Computed values

KBr3 (R-3m) was studied in DFT (LDA), where its elastic stiffness coefficient c11 equals 9.86 GPa, its elastic stiffness coefficient c12 equals 11.41 GPa, its elastic stiffness coefficient c13 equals 12.71 GPa, its elastic stiffness coefficient c33 equals 29.67 GPa and its elastic stiffness coefficient c44 equals -0.12 GPa.
Within SevenNet-0 (machine-learned potential), BeNa2F4 (I-42m, No. 121) (remark: doubtful: the cell is unstable against strain in DFT) is found to have an elastic stiffness coefficient c11 of 83.17 GPa, an elastic stiffness coefficient c12 of 18.73 GPa, an elastic stiffness coefficient c13 of -0.24 GPa, an elastic stiffness coefficient c33 of 21.42 GPa and an elastic stiffness coefficient c44 of -10.11 GPa.
Within MACE-MPA-0 (machine-learned potential), Cd3PbTe4 (P-43m, No. 215) is found to have an elastic stiffness coefficient c11 of 35.15 GPa, an elastic stiffness coefficient c12 of 26.56 GPa and an elastic stiffness coefficient c44 of -3.72 GPa.
ZrPt2Si2 (I4/mmm, No. 139) was studied in SevenNet-l3i5 (machine-learned potential), where its elastic stiffness coefficient c11 equals 63.27 GPa, its elastic stiffness coefficient c12 equals 249.2 GPa, its elastic stiffness coefficient c13 equals 160.3 GPa, its elastic stiffness coefficient c33 equals 280.1 GPa and its elastic stiffness coefficient c44 equals 28.67 GPa.